Simulation summary

Formula & Symmetry & Functional & Remark & E_form [eV per atom] \\
\hline
LuYSbTe & C2/m & r2SCAN+D3(BJ)-ATM & - & -1.43 \\
WLaF6 & Fm-3m & HSE06 hybrid DFT & - & -2.84 \\
TlGeSbBr6 & P312 & OFR2 & - & -0.81 \\
Ga2MoVHf2 & P-4m2 & GGA-PBEsol & - & -0.41 \\
ZnPt2Y2 & Immm & GGA-PBEsol & - & -1.03 \\
InP2O4Br & P4/mmm & DFT-LDA & doubtful: it includes the strain energy of another functional's geometry & -1.27 \\
Cd2Si2AsP3 & C2 & PET-MAD-S 1.6 (machine-learned potential) & - & -0.26 \\
Li3BiS4 & I-42m & r2SCAN meta-GGA & - & -0.88 \\